ordered Ga0.5Al0.5P in P-4m2
functional: DFT-HSE06
magnetic moment: 0.00 μB/atom

LaY3Sc4O12 in Pm
functional: DFT-r2SCAN
shear modulus: 87 GPa
Young's modulus: 225 GPa

Na2UW2O10 in P-1
functional: DFT-r2SCAN
calculated band gap: 2.41 eV

ZnAlAsSe in R3m
functional: HSE06+D3
calculated band gap: 2.56 eV

LiNbO3 in Pnma
functional: DFT-HSE06
calculated band gap: 3.85 eV
measured: LiNbO3 (R3c): optical gap 3.8 eV (single crystal, approximate, absorption edge at 330 nm)

NaLaPdO3 in P-1, neutral V_O, O-rich
functional: DFT-r2SCAN
formation energy: 2.67 eV

Ba3SrSn2O6 in P-3m1
functional: an optimally tuned hybrid (PBE-based)
tuned share of exact exchange at short range: 23.8 %
spread of the Wannier function that it's tuned on: 3.64 Å²

half-Heusler VFeSb
functional: DFT-r2SCAN
formation energy: -0.12 eV/atom

MnV2O4 in Fd-3m
functional: DFT-r2SCAN
remark: the magnetic order is undecided
magnetic moment: 0.43 μB/atom
measured: saturation moment per atom 0.3 μB (spinel)

Ga2TeS2 in I41md
functional: DFT-HSE06
calculated least direct gap: 3.17 eV
calculated band gap with spin-orbit coupling: 2.94 eV

FeMoO4 in P2/c
functional: r²SCAN+U
formation energy: -1.85 eV/atom
measured: FeMoO4 (phase not stated): formation enthalpy -1.86 eV/atom (298 K)

Cu2CdGeTe2Se2 in C2, interstitial H
functional: the study of a defect (r²SCAN+rVV10, against HSE06's band edges)
defect's formation energy in mid-gap, under the growth that favours it: 1.68 eV

NaPb3Te4 in Cmmm, (110) slab
functional: r²SCAN+rVV10
surface energy: 0.48 J/m2

Cu2Te3 in C2/m
functional: optB86b-vdW
magnetic moment: 0.00 μB/atom

Ta5Mo in P4/mmm, (110) slab
functional: DFT-r2SCAN
surface energy: 2.63 J/m2

Ba3Cr2O8 in R-3m, (0001) slab
functional: DFT-r2SCAN
adsorption energy of whole H2 in r2SCAN: -0.09 eV

K2ZrTe3 in P21/c
functional: r²SCAN+rVV10
density: 4.29 g/cm³
energy above competing phases: 10 meV/atom
cohesive energy: 3.76 eV/atom

BaFeTeO6 in C2
functional: r²SCANh
remark: the magnetic order is undecided
magnetic moment: 0.00 μB/atom

Mg2Pt2Ga in Immm
functional: DFT-r2SCAN
bulk modulus: 116 GPa

Sr8Al12PoO24Se in P-43m
functional: DFT-HSE06
magnetic moment: 0.00 μB/atom

MgCdZn2S4 in Pc
functional: r²SCAN+rVV10
remark: no self-trapped carrier was found
hole self-trapping energy: 0.00 eV

Y2ZrN in Immm
functional: r²SCAN+rVV10
volume: 22.1 Å³/atom

Al2CO in R-3m, Tl_Al
functional: the study of a defect (r²SCAN, against HSE06's band edges)
defect's formation energy in mid-gap, under the growth that favours it: 3.19 eV
defect's formation energy in mid-gap on its cheapest site, under the growth that favours it: 3.19 eV

Ca3Ti2O7 in Cmc21
functional: derived from HSE06, and from the study of self-trapping (r²SCAN, with the carrier's self-interaction removed), with any spin-orbit correction
calculated band gap, with any spin-orbit shift, less the depth of the self-trapped electron's level: 3.33 eV

xenotime YPO4 in I41/amd
functional: DD-RSH-CAM with spin-orbit coupling
calculated excess of the least direct gap over the band gap by DD-RSH-CAM: 0.03 eV

SrPd4Bi12 in Im-3, (110) surface
functional: r²SCAN+rVV10
remark: perhaps lowered by a distortion
surface energy: 0.69 J/m2

C14 HfAl2 in P63/mmc
functional: DFT-r2SCAN
shear modulus: 101 GPa
Young's modulus: 240 GPa

Ag3InCl8 in C2/m
functional: r²SCAN+rVV10
volume: 24.1 Å³/atom

Pt2Ga3 in P-3m1, (01-11) slab
functional: RPBE
remark: on (01−11), next to Ga, at a higher saddle than the lowest, with the bond at 1.36 Å
transition-state energy for splitting O2 in RPBE: 0.07 eV

Mg3Pd3Au2 in Pbam
functional: DFT-r2SCAN
shear modulus: 45 GPa
Young's modulus: 120 GPa

Ta2V2C3 in R-3m
functional: DFT-r2SCAN
bulk modulus: 272 GPa

FeCo3Al2 in P4/mmm, (110) slab
functional: RPBE
adsorption energy of H by RPBE: -0.50 eV
adsorption energy of CH3 by RPBE: 0.68 eV
adsorption energy of H less that of CH3 by RPBE: -1.18 eV